DFT results

wurtzite GaN in P6_3mc, Ni on the Ga site, net magnetization 3 μB (q = 0), 2 μB (q = -1) by r2SCAN + one-dimensional multiphonon theory with HSE06 coupling (remark: from an extrapolated curve; such values missed their lab check badly, and real capture can be far faster) → electron capture cross-section σn at 300 K via direct multiphonon emission, defect charge q = 0 before capture 1.2e-17 cm²
HfO2 in Pca2_1, interstitial H, spin state with total moment 1 μB for defect charge 0 and 0 μB for defect charge -1, metastable form of the defect at charge 0 by r2SCAN + one-dimensional multiphonon theory with HSE06 coupling (remark: one charge is never the lowest (negative U); from an extrapolated curve; other routes probably dominate; near or past the s-wave limit, so it only shows fast capture; such values missed their lab check badly, and real capture can be far faster) → hole capture cross-section σp at 300 K via direct multiphonon emission, defect charge q = -1 before capture 1.9e-13 cm²
rocksalt MgO, P on the O site, net magnetization 1 μB (q = +4), 0 μB (q = +3) by HISS + one-dimensional multiphonon theory with HSE06 coupling (remark: it has rearranged away from the named sites; one charge is never the lowest (negative U); an unsure charge correction; the repulsion is overstated; such values missed their lab check badly, and real capture can be far faster) → hole capture cross-section σp at 300 K via direct multiphonon emission, defect charge q = +3 before capture 7.8e-24 cm²
zinc-blende SiGe in F-43m, Se on Si's site, an ordered alloy, net spin 1 μB at charge +1 and 0 μB at charge 0 by r2SCAN + one-dimensional multiphonon theory with HSE06 coupling (remark: from an extrapolated curve; other routes probably dominate; such values missed their lab check badly, and real capture can be far faster) → electron capture cross-section σn at 300 K via direct multiphonon emission, defect charge q = +1 before capture 4e-18 cm²
beta-Ga2O3, N on the O site, O site with Ga coordination number 4 and average bond distance 2.01 Å, supercell moment 1 μB for charge 0, 0 μB for charge -1, metastable atomic arrangement for charge 0 by DD-r2SCAN + one-dimensional multiphonon theory with HSE06 coupling (remark: such values missed their lab check badly, and real capture can be far faster) → electron capture cross-section σn at 300 K via direct multiphonon emission, defect charge q = 0 before capture 6.6e-19 cm²
HfZrO4 in Pc, Cu on the Hf site, net magnetization 1 μB (q = -2), 0 μB (q = -3) by r2SCAN + one-dimensional multiphonon theory with HSE06 coupling (remark: one vibration describes it poorly; the host also self-traps holes; other routes probably dominate; such values missed their lab check badly, and real capture can be far faster) → hole capture cross-section σp at 300 K via direct multiphonon emission, defect charge q = -3 before capture 4.4e-20 cm²
sapphire (Al2O3), interstitial Ru, net magnetization 2 μB (q = +4), 1 μB (q = +3) by DD-r2SCAN + one-dimensional multiphonon theory with HSE06 coupling (remark: the same atoms are lower as another defect; it has rearranged away from the named sites; an unsure charge correction; the repulsion is overstated; such values missed their lab check badly, and real capture can be far faster) → hole capture cross-section σp at 300 K via direct multiphonon emission, defect charge q = +3 before capture 2.1e-23 cm²
hexagonal La2O3 in P-3m1, Al on the La site, net magnetization 1 μB (q = +1), 0 μB (q = 0) by r2SCAN + one-dimensional multiphonon theory with HSE06 coupling (remark: the host also self-traps holes; from an extrapolated curve; such values missed their lab check badly, and real capture can be far faster) → hole capture cross-section σp at 300 K via direct multiphonon emission, defect charge q = 0 before capture 1.5e-17 cm²
InGaZnO4 in P2/m, W on the Ga site, ordered cations, spin moment of 0 μB in the +3 charge state and 1 μB in the +2 charge state by r2SCAN + one-dimensional multiphonon theory with HSE06 coupling (remark: from an extrapolated curve; other routes probably dominate; such values missed their lab check badly, and real capture can be far faster) → electron capture cross-section σn at 300 K via direct multiphonon emission, defect charge q = +3 before capture 4.5e-17 cm²
diamond cubic Si in Fd-3m, Ge on Si's site next to a vacancy of Si, net spin 1 μB at charge -1 and 0 μB at charge -2, in a metastable form at charge -1 by DD-r2SCAN + one-dimensional multiphonon theory with HSE06 coupling (remark: one vibration describes it poorly; such values missed their lab check badly, and real capture can be far faster) → electron capture cross-section σn at 300 K via direct multiphonon emission, defect charge q = -1 before capture 1.2e-17 cm²
β-Si3N4, Sb on the N site, N site with Si coordination number 3 and average bond distance 1.74 Å, supercell moment 0 μB for charge +2, 1 μB for charge +1, metastable atomic arrangement for charge +2 by r2SCAN + one-dimensional multiphonon theory with HSE06 coupling (remark: it has rearranged away from the named sites; one charge is never the lowest (negative U); depends on where the coupling is taken; such values missed their lab check badly, and real capture can be far faster) → hole capture cross-section σp at 300 K via direct multiphonon emission, defect charge q = +1 before capture 8.2e-19 cm²
cubic diamond (C), substitutional Ni atom, net magnetization 3 μB (q = -1), 2 μB (q = -2) by HSE06 + one-dimensional multiphonon theory (remark: from an extrapolated curve; other routes probably dominate; such values missed their lab check badly, and real capture can be far faster) → electron capture cross-section σn at 300 K via direct multiphonon emission, defect charge q = -1 before capture 1.5e-21 cm², electron capture cross-section σn at 150 K via direct multiphonon emission, defect charge q = -1 before capture 5.9e-23 cm², electron capture cross-section σn at 450 K via direct multiphonon emission, defect charge q = -1 before capture 1.1e-20 cm², electron capture coefficient Cn at 300 K by direct multiphonon capture, initial charge state -1 2.5e-14 cm³/s, apparent activation energy for thermally activated electron capture, from σn(T) near 300 K, capture at charge -1 0.13 eV
zincblende ZnS, Sn on the Zn site, net magnetization 0 μB (q = +2), 1 μB (q = +1) by DD-r2SCAN + one-dimensional multiphonon theory with HSE06 coupling (remark: from an extrapolated curve; other routes probably dominate; such values missed their lab check badly, and real capture can be far faster) → electron capture cross-section σn at 300 K via direct multiphonon emission, defect charge q = +2 before capture 2.1e-19 cm²
monoclinic ZrO2 in P2_1/c, Cr on the Zr site, net magnetization 3 μB (q = -1), 4 μB (q = -2) by r2SCAN + one-dimensional multiphonon theory with HSE06 coupling (remark: one vibration describes it poorly; from an extrapolated curve; such values missed their lab check badly, and real capture can be far faster) → electron capture cross-section σn at 300 K via direct multiphonon emission, defect charge q = -1 before capture 4.1e-21 cm²
sinoite (Si2N2O), Si vacancy defect, spin state with total moment 1 μB for defect charge -1 and 0 μB for defect charge -2, metastable form of the defect at charge -1 by HISS + one-dimensional multiphonon theory with HSE06 coupling (remark: one charge is never the lowest (negative U); from an extrapolated curve; other routes probably dominate; such values missed their lab check badly, and real capture can be far faster) → hole capture cross-section σp at 300 K via direct multiphonon emission, defect charge q = -2 before capture 1.4e-18 cm²
bixbyite In2O3 in Ia-3, vanadium (V, which isn't a vacancy) on In's site, on the In site with 6 O neighbours at a mean 2.19 Å, net spin 1 μB at charge +1 and 2 μB at charge 0 by HISS + one-dimensional multiphonon theory with HSE06 coupling (remark: the carrier changes its orbital on the way; other routes probably dominate; such values missed their lab check badly, and real capture can be far faster) → electron capture cross-section σn at 300 K via direct multiphonon emission, defect charge q = +1 before capture 2e-15 cm²